Calculations on the O atom (of those within 4 Å) whose 1s level changes most at an O vacancy (charge +2) in amorphous InGaZnO4 of low density (4.75 g/cm³) with LAK with a full core hole on r²SCAN geometries (remark: such values missed their lab check; a learned potential made the glass; some sites aren't minima in HSE06; some sites include a lasting rearrangement of the glass) yield a standard deviation (1σ) of the O K-edge absorption centroid shift over 36 sites of 0.22 eV, an O K-edge absorption centroid shift relative to the same atom without the defect, averaged over the 3 sites coordinated by 2 Ga and 1 Zn of -0.01 eV, an O K-edge absorption centroid shift relative to the same atom without the defect, averaged over the 5 sites coordinated by 2 In and 1 Ga of -0.04 eV, an O K-edge absorption centroid shift relative to the same atom without the defect, averaged over the 3 sites coordinated by 3 In and 1 Zn of -0.26 eV, an O K-edge absorption centroid shift relative to the same atom without the defect, averaged over the 6 sites coordinated by 1 In and 2 Ga of -0.12 eV and a mean change in the first moment of the O K-edge absorption spectrum of each atom on introducing the defect, over the 5 O atoms bonded to 1 In, 1 Ga and 1 Zn of -0.10 eV.
With r²SCAN with half a core hole, we obtain for a hydroxyl's O at interstitial H (charge +1) in amorphous GaZnO_x (Ga/Zn = 2/1) (remark: such values missed their lab check; a learned potential made the glass; some sites include a lasting rearrangement of the glass) a standard deviation (1σ) of the O K-edge absorption centroid shift over 32 sites of 0.27 eV, an O K-edge NEXAFS centroid shift from the defect-free reference at the same atom, averaged over 12 sites with 2 Ga nearest neighbors of 1.33 eV, an O K-edge absorption centroid shift relative to the same atom without the defect, averaged over the 10 sites coordinated by 1 Ga and 1 Zn of 1.26 eV and an O K-edge absorption centroid shift relative to the same atom without the defect, averaged over the 8 sites coordinated by 1 Ga and 2 Zn of 1.13 eV.